First-principles data

- indium tin oxide In₄SnO₇ (space group Pmn2₁, #31): r²SCAN volumetric mass density 6.03 g/cm³, energy relative to competing phases 191 meV per atom, E_coh 4.31 eV per atom